First-principles data

Q: What does DFT-r2SCAN give for Ta4Nb4Pt (I4/mmm)?
A: The first-neighbor distance r(Ta–Nb) is 2.83 angstrom and the first-neighbor distance r(Ta–Pt) is 2.83 angstrom.